With DFT (LDA), we obtain for Sn substituting for In in Mg6In2N in P4/mmm (1 in 8) a DOS near E_F (about ±0.4 eV) of 0.331 states/eV per atom. With DFT-HSE06, we obtain for a neutral As_i center in AsGeNi5 in P4/mmm (supercell of 28 atoms) a DOS near E_F (about ±0.4 eV) of 0.420 states/eV per atom. Calculations on a Re_Fe center in iron distannide in I4/mcm (site fraction 1/8) with DFT-HSE06 (remark: not the ground state) yield a DOS near E_F (about ±0.4 eV) of 0.317 states/eV per atom, a degree of spin polarisation around E_F of 5.89 %, a M_tot per cell of 18.2 Bohr magnetons and a maximum local spin moment of 3.045 Bohr magnetons. Calculations on Y3Zn4Al7 in C2/m with DFT-PBEsol yield a DOS near E_F (about ±0.4 eV) of 0.368 states/eV per atom. With HSE06+D3(BJ), we obtain for a Cl_Se center (next to 2 Ir and 1 Ni) in IrNiSe4 in C2/m (site fraction 1/24) a DOS near E_F (about ±0.4 eV) of 0.242 states/eV per atom. Calculations on AlMo2W in P42/mmc with HSEsol yield a DOS near E_F (about ±0.4 eV) of 0.354 states/eV per atom. With DFT-r2SCAN, we obtain for an Ag_Rh center (site 1 of 2) in Rh2Sr in P63/mmc (x_Ag = 12.5%) a DOS near E_F (about ±0.4 eV) of 0.939 states/eV per atom. Calculations on Cd substituting for Cu (site 1 of 3) in PdCu5 in Cmmm (1 in 30) with DFT-r2SCAN yield a DOS near E_F (about ±0.4 eV) of 0.291 states/eV per atom. Calculations on a neutral Ta vacancy (site 3 of 3) in Ta3W2N5 in Amm2 (50-atom cell) with optB88-vdW yield a DOS near E_F (about ±0.4 eV) of 0.293 states/eV per atom. Calculations on a Nb_Ir center in L10 IrV (site fraction 1/16) with DFT (LDA) yield a DOS near E_F (about ±0.4 eV) of 0.971 states/eV per atom. Calculations on Bi substituting for Sb in Sc4C2SbP in P-6m2 (1 in 4) with DFT-HSE06 yield a DOS near E_F (about ±0.4 eV) of 0.170 states/eV per atom. Calculations on MnFe3PtNi3 in Cm with DFT-r2SCAN (remark: not the ground state) yield a DOS near E_F (about ±0.4 eV) of 0.827 states/eV per atom, a degree of spin polarisation around E_F of -65.08 % and a maximum local spin moment of 3.708 Bohr magnetons. Calculations on a neutral Cu_i center in S7SeTaW3 in Pm (supercell of 24 atoms) with DFT-r2SCAN yield a DOS near E_F (about ±0.4 eV) of 0.127 states/eV per atom. With MS-PBEl, we obtain for a neutral Hf interstitial in HfPdIn2 in P4/mmm (32-atom cell) a DOS near E_F (about ±0.4 eV) of 0.461 states/eV per atom. Calculations on a neutral V_Hg center in BaHg2 in Imma (supercell of 24 atoms) with HSE03 yield a DOS near E_F (about ±0.4 eV) of 0.695 states/eV per atom. With sX-LDA, we obtain for LaMg2Pd in Cmcm a DOS near E_F (about ±0.4 eV) of 0.526 states/eV per atom. Calculations on As substituting for Ge (site 1 of 2) in Y8AuGe5 in I-4 (1 in 10) with DFT-r2SCAN yield a DOS near E_F (about ±0.4 eV) of 0.502 states/eV per atom. With r2SCAN+rVV10, we obtain for a neutral V_Cr center in C2CrN2Ti3 in P4mm (supercell of 32 atoms) a DOS near E_F (about ±0.4 eV) of 0.186 states/eV per atom, a degree of spin polarisation around E_F of -17.82 %, a M_tot per cell of 2.573 Bohr magnetons and a maximum local spin moment of 2.246 Bohr magnetons. Calculations on Bi substituting for V in Ta4VN5 in P-6m2 (1 in 4) with DFT-PBEsol yield a DOS near E_F (about ±0.4 eV) of 0.204 states/eV per atom. Calculations on Co substituting for Ir (4-fold site) in Mg2Ir5GaB2 in P4/mbm (1 in 20) with DFT-HSE06 (remark: doubtful) yield a DOS near E_F (about ±0.4 eV) of 0.202 states/eV per atom. With DFT (LDA), we obtain for Cu3LiMnSe4 in P-43m a DOS near E_F (about ±0.4 eV) of 0.474 states/eV per atom, a degree of spin polarisation around E_F of 74.83 % and a maximum local spin moment of 3.186 Bohr magnetons. With DFT-PBEsol, we obtain for a Zn_Al center in Al2CuNi in Fm-3m (site fraction 1/16) a DOS near E_F (about ±0.4 eV) of 0.253 states/eV per atom. Calculations on ZrTi3C2S2 in P3m1 with DFT-r2SCAN yield a DOS near E_F (about ±0.4 eV) of 0.293 states/eV per atom. With DFT (LDA), we obtain for a neutral Cl_Se center (site 3 of 3) in Cl6ISe6W in P-1 (supercell of 28 atoms) a DOS near E_F (about ±0.4 eV) of 0.544 states/eV per atom.